Simulation summary

r2SCAN+rVV10 predicts that the (114) facet of tetragonal Sn5AuSe4 (space group I4/mmm) has a work function φ of 4.0 eV.
r²SCAN predicts that the (010) surface of TaB (space group Cmcm) has a work function φ of 4.8 eV. As measured, TaB (Cmcm) has a work function of 2.9 eV.
r²SCAN predicts that the (111) facet of tetragonal Cd2Au4Na (space group I4/mmm) has a work function φ of 4.2 eV.
r²SCAN gives the (011) facet of orthorhombic AlZr2Si2 (space group Immm) a work function φ of 4.1 eV.
r²SCAN gives the (112) facet of orthorhombic NiWSi (space group Pnma) (no spin) a work function φ of 4.9 eV.
r²SCAN gives the (111) surface of Fe5CoGa2 (space group P-4m2) a work function φ of 4.3 eV.
r²SCAN predicts that the (211) facet of cubic TlY3N (space group Pm-3m) has a work function φ of 2.9 eV.
r²SCAN gives the (131) surface of Cr2B3 (space group Cmcm) a work function φ of 5.0 eV.